First-principles data

ScNiSi (#189) by r2SCAN+rVV10 -> E_form -0.82 eV per atom